First-principles data

ruthenium deposition on the (0001) face of Ru by thermal ALD cycles of Ru(acac)2(CO)₂/O₂/NH₃ (doses: 10 Pa for 2 s then 100 Pa for 10 s then 100 Pa for 10 s, with 5 s purges, acac: acetylacetonate) was studied in a mean-field microkinetic model on rev-vdW-DF2 (worse than guessing on published processes) (remark: this model missed its lab check; the model has no sink for the precursor's carbon, so any that stays limits growth; rests on which adsorbates are assumed to crowd each other; the precursor may go on decomposing, so the real window may end far lower; the film may be impure), where its minimum ALD-window substrate temperature (50–400 °C scanned) equals 100 °C.
thermal ALD of RhSi on Si-terminated MnP-type RhSi(011) (axes b < a < c) from RhCl3, then SiH3Cl (doses: 10 Pa for 2 s then 100 Pa for 10 s, with 5 s purges) was studied in a mean-field microkinetic model on rev-vdW-DF2 (worse than guessing on published processes) (remark: this model missed its lab check; growth from the precursor alone may be false; some by-products' volatility is assumed; saturation is unsure, as dense layers rebuild the surface; rests on which adsorbates are assumed to crowd each other; by-products leave only because the model's crowding weakens their binding; a dose's limit may be the assumed depth at some temperatures; near this end, growth may be false, as a reactant would probably just condense), where its minimum ALD-window substrate temperature (50–400 °C scanned) equals 100 °C and its top of the ALD temperature window over a 50 to 400 °C sweep equals 150 °C.
thermal ALD of Ir on Ir(111) using sequential pulses of CpIr(C2H4)2, NH₃ and H₂ (doses: 10 Pa for 2 s then 100 Pa for 10 s then 100 Pa for 10 s, with 5 s purges) was studied in a mean-field microkinetic model on rev-vdW-DF2 (worse than guessing on published processes) (remark: this model missed its lab check; the model has no sink for the precursor's carbon, so any that stays limits growth; rests on which adsorbates are assumed to crowd each other; the precursor may go on decomposing, so the real window may end far lower; the film may be impure), where its minimum ALD-window substrate temperature (50–400 °C scanned) equals 400 °C.
Within a mean-field microkinetic model on RPBE//rev-vdW-DF2 (worse than guessing on published processes), plasma-free ALD of Mo metal on Mo(110) by successive pulses of MoOF₄, HI and H₂ (doses: 10 Pa for 2 s then 100 Pa for 10 s then 100 Pa for 10 s, with 5 s purges) (remark: this model missed its lab check; saturation is unsure, as dense layers rebuild the surface) is found to have a minimum ALD-window substrate temperature (50–400 °C scanned) of 250 °C and a top of the ALD temperature window over a 50 to 400 °C sweep of 350 °C.